Calculated properties

DFT-r2SCAN gives HgIBr in P212121, orthorhombic a density of 5.80 g/cm³, an energy above competing phases of 7 meV/atom and a cohesive energy of 1.48 eV/atom.

DFT-r2SCAN gives NaBiGe2O6 in R3 an energy of formation of -1.63 eV/atom.

r2SCAN+U predicts that CoFe3V2O10 in C2, monoclinic has an energy of formation of -1.91 eV/atom.

DFT-r2SCAN gives MnPbAs in P4/nmm a largest atomic moment of 3.88 μB, a magnetisation of 0.00 T, a size of the spin polarisation at Fermi level of 0.0 % and a lead of parallel spins over the best other order of -132.1 meV per magnetic atom.

DFT-r2SCAN predicts that Sr3Ga5 in P-62m has a volume of 26.3 Å³/atom.

DFT-r2SCAN predicts that PbHfF7 in P1, triclinic has an energy of formation of -3.23 eV/atom.

r2SCAN+rVV10 predicts that Rb2NbVBr6 in P-3m1, trigonal has a density of 4.45 g/cm³, an energy above competing phases of 57 meV/atom and a cohesive energy of 3.68 eV/atom.

DFT-r2SCAN gives ThAu2 in P6/mmm, hexagonal an energy of formation of -0.78 eV/atom.

r2SCAN+U predicts that CuCoMnO4 in Imma has a volume of 9.7 Å³/atom.

r2SCAN+U predicts that CsCoFeF7 in P4mm, tetragonal has a density of 4.06 g/cm³.

r2SCAN+rVV10 gives BCl3 in P63/m a lattice energy of 41.6 kJ/mol.

DFT-HSE06 gives BaB2O4 in C2, monoclinic a computed least direct gap of 6.46 eV.

DFT-r2SCAN predicts that ThCuPO in P4/nmm, tetragonal has a shear modulus of 80.6 GPa and a Young's modulus of 204 GPa.

DFT-r2SCAN gives RbC2O4F in P4/mbm, tetragonal an energy of formation of -1.70 eV/atom.

G0W0 with the Bethe-Salpeter equation (from r2SCAN) gives CaP2N4 in P21 an energy of the lowest direct exciton by G0W0 and the Bethe-Salpeter equation of 5.97 eV and a computed binding energy of the exciton that the optical gap counts of 0.62 eV.

r2SCAN+U predicts that KNa3AgF5 in R3m, rhombohedral has a net moment of 0.00 μB/atom.